formula, symmetry, system, theory, result
Pt12Zn3Mn, Im-3m, -, DFT (LDA), density of states within about 0.4 eV of the Fermi level 0.796 states/eV per atom; spin polarisation near the Fermi level 11.65 %; largest spin moment on one atom 3.460 μB
MnFe3Ni12, P4/mmm, "+1% uniaxial strain along [110], other dimensions held", DFT-r2SCAN, "density of states within about 0.4 eV of the Fermi level 0.549 states/eV per atom; spin polarisation near the Fermi level -46.80 %; largest spin moment on one atom 3.679 μB; energy relative to the unstrained cell 1.270 meV/atom; uniaxial stress, positive in tension 3.622 GPa"